Computed values

According to G0W0 from r2SCAN, Ca2GeO4 (space group Pnma) has a calculated excess of the least direct gap over the band gap by G0W0, before the exciton of 0.15 eV.
At the G0W0 from r2SCAN level, NaAlO2 (space group Pna21) shows a calculated excess of the least direct gap over the band gap by G0W0, before the exciton of 0.06 eV.
At the G0W0 from r2SCAN level, Al4HfO8 (space group C2/m) shows a calculated excess of the least direct gap over the band gap by G0W0, before the exciton of 0.06 eV.
According to G0W0 from r2SCAN, BaSiO3 (space group P-1) has a calculated excess of the least direct gap over the band gap by G0W0, before the exciton of 0.00 eV.